DFT results

Compound & Case & Theory & Remark & Result \\
\hline
isolated neutral K–Rh atom pair & lowest potential curve found, separated-atom asymptote set to zero & scalar-relativistic Hartree-Fock & not checked against measurements & potential energy of interaction with the atoms 0.25 Å apart 9019.4 eV; potential energy of interaction with the atoms 0.3 Å apart 6013.0 eV; potential energy of interaction with the atoms 0.35 Å apart 4114.9 eV; potential energy of interaction with the atoms 0.4 Å apart 2861.5 eV; potential energy of interaction with the atoms 0.45 Å apart 2058.9 eV; potential energy of interaction with the atoms 0.5 Å apart 1521.3 eV \\
isolated neutral P–Pd atom pair & lowest potential curve found, separated-atom asymptote set to zero & scalar-relativistic LDA & not checked against measurements & potential energy of interaction with the atoms 1.2 Å apart 34.31 eV; potential energy of interaction with the atoms 1.3 Å apart 19.88 eV; potential energy of interaction with the atoms 1.4 Å apart 10.63 eV; potential energy of interaction with the atoms 1.5 Å apart 4.774 eV; potential energy of interaction with the atoms 1.6 Å apart 1.094 eV; potential energy of interaction with the atoms 1.8 Å apart -2.459 eV \\